Within r²SCAN+rVV10, GaHCl₂ (space group C2/c) is found to have a chlorine 3p band centre (filled states only, valence band top at zero) of -1.46 eV. KBaUCl₆ (space group P3̄1c) was studied in r²SCAN+U, where its average Bader charge of K equals 0.89 e, its average Bader charge of Ba equals 1.63 e, its average Bader charge of U equals 2.14 e and its average Bader charge of Cl equals -0.78 e. Within r2SCAN, BaMgPd₂ (space group Pmmn) is found to have an intraband plasma frequency of 3.68 eV, a square root of the mean-square Fermi velocity of 5.98 ×10⁵ m/s, a λ × ρ0 of 23.1 ×10⁻¹⁶ Ω m², a lowest plasma frequency ωp of 2.12 eV, a ħω_p (max) of 4.53 eV and a ρ0λ along the best axis of 16.6 ×10⁻¹⁶ Ω m². Within r²SCAN+rVV10, Rb2S5 (space group P212121) is found to have an elastic stiffness constant C44 of 6.7 GPa, an elastic stiffness constant C55 of 7.1 GPa and an elastic stiffness constant C66 of 8.5 GPa. SrYRh₆B₄ (space group Pmmm) was studied in r2SCAN, where its DOS at the Fermi level equals 0.33 per eV per atom. Ca₂CuAg (space group Amm2) was studied in r2SCAN, where its DOS at the Fermi level equals 0.56 per eV per atom. Within r2SCAN, Ti3Ta3B4 (space group Amm2) is found to have a product of resistivity and electron mean free path along the least favourable axis of 11.3 ×10⁻¹⁶ Ω m² and a transport spin polarization of 6 %. Tl₂SnTe₃ (space group Pnma) was studied in r²SCAN+rVV10, where its computed direct band gap with SOC equals 0.74 eV. Mn₂TiGa (space group P4/mmm) was studied in r²SCAN with spin–orbit coupling, where its magnetocrystalline anisotropy constant equals 0.69 MJ/m³, its magnetocrystalline anisotropy (MCA) equals 0.12 meV per magnetic atom, its magnetocrystalline anisotropy field μ₀H_A equals 2.3 T, its dimensionless magnetic hardness (κ) equals 1.23, its theoretical (BH)_max equals 115 kJ/m³ and its spin magnetization μ₀M equals 0.76 T. Within r2SCAN, Zr₆Co₂Rh (space group Immm) is found to have an Im ε_inter at ħω = 3 eV of 18 and an Im ε_inter at ħω = 5 eV of 10. Within r²SCAN+U+rVV10, MgNi3F8 (space group R-3m) is found to have a B/G of 1.69, a longitudinal sound velocity vL of 4.83 km/s, a transverse sound velocity of 2.78 km/s, an average sound velocity of 3.08 km/s, a Debye temp. of 411 K and a minimum lattice thermal conductivity κ_min of 1.2 W m-1 K-1. Within r2SCAN, MnGaIO₆ (space group P3̄1c) is found to have an energy separation to the next valence band of the same spin of 0.00 eV.